Computed values

- double perovskite Ba<sub>2</sub>CaIrO<sub>6</sub>: DFT (r2SCAN) 30.4 nm reflectivity calculated with time-dependent DFT 1.93 %